r2SCAN run on stannite Cu2CdGeSe4 finished: electron density-of-states effective mass = 0.040 m_0, effective density of states in the conduction band at 300 K = 2e+17 per cm³, CB1–CB2 separation = 1.79 eV, hole effective mass = 0.74 m_0, hole DOS mass m_dh = 2.0 m_0, effective density of states in the valence band at 300 K = 7.1e+19 per cm³
HSE06 run on CsPdTe [C2/m] finished: theoretical band gap with SOC = 0.00 eV
r2SCAN+rVV10 run on As2TeSe2 [C2/m] finished: first-order pressure coefficient of the electronic gap = -118 meV/GPa, theoretical ∂E_g/∂(ln V) = 2.68 eV, theoretical direct band gap deformation potential ∂E_g,dir/∂ln V = 1.95 eV, bulk modulus under hydrostatic loading = 22.8 GPa
HSE06 run on Li3Pm2ErSe6 [C2/m] (remark: 4f levels left out) finished: theoretical smallest direct gap = 2.79 eV
r2SCAN run on Mn3Rh4Ga [I4/mmm] finished: N(E_F) = 0.63 per eV per atom
HSE06 run on SrAc2S4 [I-42d] finished: theoretical smallest direct gap = 3.44 eV, theoretical band gap with SOC = 3.32 eV, theoretical smallest direct gap including spin–orbit coupling (SOC) = 3.32 eV
r2SCAN run on Rb2GdF6 [P-62m] finished: formation energy from the elements = -3.26 eV atom⁻¹
r2SCAN + SOC run on Rb3PS4 [Pnma] finished: bandgap (r2SCAN, SOC included) = 3.41 eV
r2SCAN run on BaCu2Sn [P6_3/mmc] finished: reflectance dip wavelength = 390 nm, reflectivity at the dip wavelength = 36 %
r2SCAN run on Sc6Ni2Si [Immm] finished: hyperbolic spectral bandwidth Δ(ħω) = 0.00 eV, mean imaginary part of the interband dielectric function from 800 to 2500 nm = 40
r2SCAN run on Mg2Pt4Al3 [Cmce] finished: unscreened Drude plasma frequency ħω_p = 4.31 eV, lowest principal unscreened plasma frequency = 3.82 eV, energy of the lowest-lying plasmon = 17.71 eV, plasmonic FOM (−Re ε/Im ε) at 633 nm = 0.79, solar absorptance of an opaque sample = 32 %, light transmittance τ_v of a 10 nm layer = 31 %
HSE06 run on Tl2Cu2SnBr6 [C2/m] finished: theoretical band gap E_g = 2.46 eV
r2SCAN run on Y3Sc3ReTe2 [P-62m] finished: density of states at the Fermi level with spin-orbit coupling = 0.68 per eV per atom
r2SCAN run on Pd3Bi2S2 [C2/m] finished: mean atoms-in-molecules (AIM) basin volume for Pd = 17.8 Å³, mean atoms-in-molecules (AIM) basin volume for Bi = 25.4 Å³, mean atoms-in-molecules (AIM) basin volume for S = 22.5 Å³
r2SCAN+rVV10 run on ordered Sn0.5Ge0.5S2 [C2/m] finished: shear modulus = 24.4 GPa, E-modulus = 60.4 GPa, Poisson coefficient = 0.24, ρ = 4.12 g/cm³, bulk modulus under hydrostatic loading = 26.2 GPa, elastic anisotropy index Aᵁ = 5.9
r2SCAN run on EuNiAs2 [Cmcm] finished: unsigned quadrupole coupling constant (QCC) of Ni = 7.86 MHz, frequency of the uppermost Ni NQR line = 4.05 MHz